Simulation summary

optB88-vdW//rev-vdW-DF2 run on reaction MoO(PhEt)* → Mo(PhEt)* + O* on Mo(321) precovered with 13.2 O per nm², 1.67 nm² cell, PhEt: ethylbenzene (remark: the same calculation in rev-vdW-DF2 missed its lab check on clean surfaces' barriers; the layer has a lower arrangement that the search missed; the barrier may be too high, as the path starts above the reactants' lowest state) finished: reaction barrier measured from the adsorbed reactant = 1.85 eV
rev-vdW-DF2 run on the reaction HCOOH* → COOH* + H* on Ru(0001) precovered with 1.3 (Cp) per nm², 1.59 nm² cell (remark: this method missed its lab check on clean surfaces' barriers) finished: reaction barrier measured from the adsorbed reactant = 0.26 eV, reverse barrier referenced to the products adsorbed separately = 1.11 eV
optB88-vdW//rev-vdW-DF2 run on H loss from cyclo[C(CH3)CH2CH2CH2CH2]* to the surface, giving cyclo[C(CH3)CH2CH2CH2CH]* + H*, on Rh(100) (remark: the same calculation in rev-vdW-DF2 missed its lab check) finished: reaction barrier measured from the adsorbed reactant = 0.15 eV
r2SCAN+rVV10//rev-vdW-DF2 run on reaction Ir(EtCp)(cod)* → Ir(cyclo[CCH2CH2CHCHCH2CH2CH])(EtCp)* + H* on Ir(211) precovered with 7.7 CO per nm², 1.82 nm² cell, cod: 1,5-cyclooctadiene (remark: the same calculation in rev-vdW-DF2 missed its lab check on clean surfaces' barriers; the barrier may be too high, as the path starts above the reactants' lowest state) finished: reaction barrier measured from the adsorbed reactant = 1.67 eV